With DFT-LDA, we obtain for Hf$_2$ZrNbO$_8$ (Pmm2, #25) (biaxially strained by +2.4% in the (010) plane) a computed band gap E$_g$ of 0.0 eV.